CaFeGaO₅Pb in No. 19 by r2SCAN+U -> bulk modulus B 108 GPa
potassium hexafluoromolybdate(III) in No. 206 by DFT-r2SCAN -> bulk modulus B 36 GPa